DFT results

r2SCAN + Boltzmann transport with a constant mean free path run on Cu2ScSi2 (space group No. 139), after r2SCAN structural relaxation (remark: not checked against measurements) finished: transverse orbital magnetoresistance Δρ/ρ (averaged over three axes, with field times mean free path at 100 T nm) = 0.42 %, transverse orbital magnetoresistance Δρ/ρ (averaged over three axes, with field times mean free path at 1000 T nm) = 19 %, longitudinal orbital magnetoresistance Δρ/ρ (averaged over three axes, with field times mean free path at 100 T nm) = 0.16 %, longitudinal orbital magnetoresistance Δρ/ρ (averaged over three axes, with field times mean free path at 1000 T nm) = 8.6 %
r2SCAN + Boltzmann transport with a constant mean free path run on AgBi6S9 (space group C2/m), r2SCAN structure, axes b < a < c (remark: not checked against measurements; without dispersion, so weakly bound layers or chains may lie too far apart) finished: transverse orbital magnetoresistance Δρ/ρ (averaged over three axes, with field times mean free path at 100 T nm) = 3.7 %, transverse orbital magnetoresistance Δρ/ρ (averaged over three axes, with field times mean free path at 1000 T nm) = 110 %, longitudinal orbital magnetoresistance Δρ/ρ (averaged over three axes, with field times mean free path at 100 T nm) = 3.6 %, longitudinal orbital magnetoresistance Δρ/ρ (averaged over three axes, with field times mean free path at 1000 T nm) = 41 %
PBEsol + Boltzmann transport with a constant mean free path run on YB2C2 (space group No. 127), after r2SCAN structural relaxation (remark: not checked against measurements) finished: transverse orbital magnetoresistance Δρ/ρ (averaged over three axes, with field times mean free path at 100 T nm) = 0.51 %, transverse orbital magnetoresistance Δρ/ρ (averaged over three axes, with field times mean free path at 1000 T nm) = 17 %, longitudinal orbital magnetoresistance Δρ/ρ (averaged over three axes, with field times mean free path at 100 T nm) = 0.19 %, longitudinal orbital magnetoresistance Δρ/ρ (averaged over three axes, with field times mean free path at 1000 T nm) = 7.3 %
r2SCAN + SOC + Boltzmann transport with a constant mean free path run on AlLa3 (space group No. 221), after r2SCAN structural relaxation (remark: not checked against measurements; the lattice has imaginary phonons at 295 K in one or more functionals) finished: transverse orbital magnetoresistance Δρ/ρ (averaged over three axes, with field times mean free path at 100 T nm) = 1.7 %, transverse orbital magnetoresistance Δρ/ρ (averaged over three axes, with field times mean free path at 1000 T nm) = 40 %, longitudinal orbital magnetoresistance Δρ/ρ (averaged over three axes, with field times mean free path at 100 T nm) = 1.3 %, longitudinal orbital magnetoresistance Δρ/ρ (averaged over three axes, with field times mean free path at 1000 T nm) = 30 %